| formula | symmetry | case | method | remark | result |
|---|---|---|---|---|---|
| Ba2 Ca2 O1 P2 | I4/mmm, no. 139 | - | SevenNet-0 (machine-learned potential) | - | elastic constant C44 15.94 GPa; highest zone-centre vibration of the computed cell 242.6 cm⁻¹; Poisson's ratio (Hill average) 0.314; longitudinal speed of sound in a polycrystal 4.450 km/s; transverse speed of sound in a polycrystal 2.320 km/s; elastic Debye temperature 261.0 K |
| AuCuIn intermetallic | - | (001)-cut slab, approximately 14 Å thick, indexed in the ordered unit cell, with Al on the outermost In sites | HISS | doubtful | work function 4.5 eV |
| F1 Ge1 Sr1(11-20) surface | R-3m, no. 166 | 4.1 Å slab | DFT (PBEsol) | - | ionization energy 3.5 eV |
| Co<sub>3</sub>Zn intermetallic | P4/mmm, no. 123 | neutral Co monovacancy (next to 8 Co and 4 Zn), simulation box of 32 atoms | DFT (PBEsol) | - | mean outward shift of the defect site's first shell of neighbours -0.011 Å; largest shift of a host atom 0.032 Å |
| lanthanum platinum arsenide La<sub>2</sub>PtAs<sub>2</sub> | P6<sub>3</sub>/mmc, no. 194 | (10-10) surface, 3.8 Å slab | r²SCAN+D3(BJ)-ATM+SOC | - | electron affinity 2.7 eV |
| lead tin sulfide Pb<sub>2</sub>SnS<sub>3</sub> | Pmmn, no. 59 | (010) surface, 6.2 Å slab | DFT (LDA) | doubtful: it includes the strain energy of another functional's geometry | surface energy 0.5 J/m² |
| Cu2HgSnTe4 | I-42m | Re substituting for Hg, 1 in 4 | r²SCAN+D3(BJ) | doubtful: the moment doesn't fit the electron count, so bands are partly filled on this k-mesh | net spin moment of the cell 0.630 μB; largest spin moment on one atom 0.376 μB |
| YRhPdZn intermetallic | F-43m, no. 216 | - | DFT (r2SCAN) | - | formation energy -0.7 eV per atom |
| ordered Sn<sub>0.25</sub>Si<sub>0.25</sub>Ge<sub>0.5</sub>(010) surface | Pmc2<sub>1</sub>, no. 26 | slab thickness 7.1 Å, H-passivated | optB86b-vdW | - | electron affinity 3.9 eV |
| yuanjiangite (AuSn) | - | substitutional Ir impurity at the Sn site, 1 of 16 replaced | DFT (LDA) | - | density of states within about 0.4 eV of the Fermi level 0.418 states/eV per atom |
| ScHfCu intermetallic | P4/nmm, no. 129 | (100) surface, 7.8 Å slab | DFT (r2SCAN) | - | mean distance to the nearest neighbour 2.731 Å; distance between the film's outermost nuclei 6.234 Å; shortest distance between two atoms 2.673 Å |
| zinc indium gallium germanide Zn<sub>2</sub>In<sub>2</sub>GaGe | P1, no. 1 | - | DFT (r2SCAN) | doubtful: the reference from which the result counts may be unsound | energy of mixing from ZnInGa and ZnInGe in the C2/m structure -2.636 meV/atom |
| BaPt<sub>2</sub> intermetallic | Fd-3m, no. 227 | substitutional Fe impurity at the Pt site, 1 of 16 replaced | r²SCAN+rVV10 | - | substitution energy 1.9 eV |
| ordered NbW<sub>0.5</sub>Mo<sub>1.5</sub>(010) surface | Cmmm, no. 65 | 6.7 Å slab | DFT (PBEsol) | - | density of states within about 0.2 eV of the Fermi level 1.095 states/eV per atom |
| ordered LiMg<sub>1.5</sub>Cd<sub>0.5</sub>ScTe<sub>4</sub> | C2, no. 5 | - | hybrid DFT (HSE06) | - | computed band gap 2.9 eV |
| vanadium tungsten silicide VW<sub>4</sub>Si<sub>10</sub> | Fmmm, no. 69 | - | hybrid DFT (HSE06) | - | density of states within about 0.4 eV of the Fermi level 0.188 states/eV per atom |
| Ru<sub>3</sub>Co intermetallic | P6<sub>3</sub>/mmc, no. 194 | (0001) surface, 8.3 Å slab | MS0 | - | work function 5.1 eV |
| Ge8 Si3 Sn1 | Pm, no. 6 | neutral Si on the Ge site (site 8 of 8), simulation box of 24 atoms | DFT (r2SCAN) | - | mean outward shift of the defect site's first shell of neighbours -0.031 Å; largest shift of a host atom 0.038 Å |
| Al6AsN5 | P31m | - | DFT (r2SCAN) | - | onset of strong absorption (10 per μm) 4.505 eV; reflectance at 589 nm 16.98 %; refractive index at 589 nm 2.402; extinction coefficient at 589 nm 0.000; refractive index at 193 nm 2.534; extinction coefficient at 193 nm 1.109 |
| Nb<sub>4</sub>Ru intermetallic | C2/m, no. 12 | - | DFT (r2SCAN) | - | volume 17 Å³ per atom |
| Ba1 Co1 O7 P2 | P-1, no. 2 | substitutional Ge impurity at the P site (site 1 of 2), 1 of 12 replaced | WC | - | net spin moment of the cell 19 μB; largest spin moment on one atom 2.657 μB |
| rubidium potassium magnesium hydride RbKMgH<sub>4</sub> | I4mm, no. 107 | (100) surface, 6.1 Å slab | hybrid DFT (HSE06) | - | electron affinity 0.9 eV |
| 1T-niobium(IV) sulfide | - | substitutional Pt impurity at the Nb site, 1 of 9 replaced | MN12-L | - | density of states within about 0.4 eV of the Fermi level 0.469 states/eV per atom |
| Ti3MoC3N | R3m | (11-20) surface, 4.5 Å film | hybrid DFT (HSE06) | - | computed band gap 0.0 eV |